PBEsol gives the band of the C-C stretch of CH bonded to two C (mixed with the C-C stretch of CH bonded to two C and Cu; bend of CH bonded to two C and Cu; one mode per cell) at the reacting site after the step RuCp2 → Ru(C5H5)* + C5H5* on pristine Cu(111) (supercell cross-section 0.9 nm²) (remark: such values missed their lab check in r2SCAN+rVV10; the product may have lower forms) a harmonic wavenumber of 1321 cm-1. PBEsol gives the band of the bend of OH bonded to Ga and In (mixed with the antisymmetric W-F stretch of F bonded to W; the 4th highest in wavenumber of 4 such; one mode per cell) at the reacting site before the step O-H* + O-WF5* → (O)2WF4* + HF (earlier: WF6 binds at O-H and loses F as HF) on amorphous InGaZnO4 surface model (OH coverage = 6.9 nm⁻²) (supercell cross-section 1.2 nm²) (remark: such values missed their lab check in r2SCAN+rVV10; one small patch, and a learned potential made the glass) a harmonic wavenumber of 471 cm-1. r2SCAN gives the complex formed by substitutional gallium and hydrogen at an interstitial site in diamond-cubic Ge (at the measured lattice, charge 0, Cs but nearly C3v symmetry, local vibrational mode: the highest of 3, mainly a stretch of Ge-H) (remark: rough, as the stretch pulls hard on its neighbours) a harmonic wavenumber of 2137 cm-1, a harmonic wavenumber (64-site cell, one k-point) of 2069 cm-1 and a harmonic wavenumber (D in place of the defect's H) of 1517 cm-1. rev-vdW-DF2 predicts that the band of the bend of OH bonded to Si (mixed with the Si-O stretch of OH bonded to Si; motion of the slab's own bonds; the lower in wavenumber of 2 such; 5 modes per cell) at the reacting site before the step O-H* + HfCl4 → O-HfCl3* + HCl on amorphous SiO2 surface model (OH coverage = 4.1 nm⁻²) (supercell cross-section 1.5 nm²) (remark: such values missed their lab check in r2SCAN+rVV10; one small patch, and a learned potential made the glass) has a harmonic wavenumber (intensity-weighted mean) of 866 cm-1. PBEsol predicts that the band of the wag of H bonded to Mo and Si (one mode per cell) at the reacting site before the step SiH2* → SiH* + H* (earlier: SiH4 dissociates at its bond to H, then the fragment gives H to the face) on bare Mo(110) (1.1 nm² cell) (remark: such values missed their lab check in r2SCAN+rVV10) has a harmonic wavenumber of 261 cm-1. r2SCAN gives the complex formed by a sulfur-site vacancy and hydrogen at an interstitial site in zinc-blende ZnS in F-43m, cubic (charge +1, C2v symmetry, local vibrational mode: the highest of 3, an asymmetric Zn-H-Zn stretch) (remark: rough, as the stretch pulls hard on its neighbours) a harmonic wavenumber of 1153 cm-1, a harmonic wavenumber (64-site cell, one k-point) of 1152 cm-1 and a harmonic wavenumber (D in place of the defect's H) of 818 cm-1. PBEsol gives the band of the antisymmetric Mo-O stretch of O bonded to Mo (one mode per cell) at the reacting site after the step Si-H* + MoO2Cl2 → Si-MoO2Cl* + HCl on Si(110), with one H on each top Si atom (1.3 nm² cell) (remark: another conformer than in r2SCAN+rVV10; the product may have lower forms) a harmonic wavenumber of 961 cm-1. r²SCAN+rVV10 predicts that the band of the rock of NH2 bonded to two Hf (2 modes per cell) at the reacting site after the step N-H* + HfCl4 → N-HfCl3* + HCl on aminated monoclinic HfO2(001), with 3.8 bridging NH2 and 3.8 bridging OH per nm² (1.1 nm² cell) (remark: such values missed their lab check in r2SCAN+rVV10; the product may have lower forms; less sure, as it couples to atoms that were held) has a harmonic wavenumber (intensity-weighted mean) of 580 cm-1 and a harmonic wavenumber with D in place of H of 464 cm-1. r²SCAN+rVV10 predicts that the band of the C-C stretch of CH bonded to two C (mixed with the Si-C stretch of C bonded to two C and Si; bend of CH bonded to two C; the 3rd highest in wavenumber of 3 such; one mode per cell) at the reacting site after the step O-H* + SiPh(OMe)3 → O-SiPh(OMe)2* + MeOH on hydroxylated α-Al2O3(0001) surface with 15.3 bridging OH groups per nm² (supercell cross-section 1.4 nm²) (remark: such values missed their lab check in r2SCAN+rVV10; the product may have lower forms) has a harmonic wavenumber of 1141 cm-1 and a harmonic wavenumber with D in place of H of 1082 cm-1. r²SCAN+rVV10 predicts that the band of the bend of CH bonded to two C and Ir (mixed with the C-C stretch of CH bonded to two C and Ir; the 4th highest in wavenumber of 5 such; 4 modes per cell) at the reacting site after the step RuCp2 → Ru(C5H5)* + C5H5* on pristine Ir(111) (supercell cross-section 1.0 nm²) (remark: such values missed their lab check in r2SCAN+rVV10; the product may have lower forms) has a harmonic wavenumber (intensity-weighted mean) of 937 cm-1 and a harmonic wavenumber with D in place of H of 748 cm-1. r2SCAN gives the complex formed by boron at the gallium position and iron at the gallium position in wurtzite GaN in P6_3mc, hexagonal (charge 0, C1 symmetry, local vibrational mode: the 4th highest of 7, mostly of atoms other than the defect's B, in a phonon gap) (remark: its lab check passed, but had no case like this) a harmonic wavenumber of 523 cm-1. PBEsol at r²SCAN's lattice gives the complex formed by boron at the magnesium position and lithium at the magnesium position in MgO in Fm-3m, cubic (charge 0, Cs symmetry, local vibrational mode: the 3rd highest of 4, mostly of atoms other than the defect's B and Li) (remark: its lab check passed, but had no case like this) a harmonic wavenumber of 833 cm-1. HSE06 at r²SCAN's lattice predicts that the complex formed by nitrogen at the oxygen position and an oxygen-site vacancy in cuprite (Cu2O) (charge 0, Cs but nearly C2v symmetry, local vibrational mode: the 2nd highest of 3) (remark: its lab check passed, but had no case like this) has a harmonic wavenumber of 701 cm-1. rev-vdW-DF2 gives the band of the skeletal bend at C bonded to three C and Ru (the 2nd highest in wavenumber of 3 such; 2 modes per cell) at the reacting site after the step Ru(dmbd)(CO)3 → Ru(dmbd)(CO)2* + CO* (dmbd = 2,3-dimethylbutadiene) on bare W(110) (1.1 nm² cell) (remark: such values missed their lab check in r2SCAN+rVV10; the product may have lower forms) a harmonic wavenumber (intensity-weighted mean) of 476 cm-1. r²SCAN+rVV10 predicts that a gain peak (mostly the scissor of NH2 bonded to Si) in the infrared difference spectrum (after less before, reacting groups only, field normal to the surface, 20 cm-1 line width) of the step N-H* + Ru(EtCp)(dmpd) → N-Ru(EtCp)* + Hdmpd (dmpd = 2,4-dimethylpentadienyl) on β-Si3N4(0001) with 6.0 NH2 and 6.0 NH per nm² (1.5 nm² cell) (remark: such values missed their lab check in r2SCAN+rVV10; the product may have lower forms) has a harmonic wavenumber of 1507 cm-1. HSE06 at r²SCAN's lattice gives the complex formed by boron at the gallium position and tin at the gallium position in zinc-blende GaAs (charge +1, Cs symmetry, local vibrational mode: the 3rd highest of 3) a harmonic wavenumber (64-site cell, one k-point) of 499 cm-1.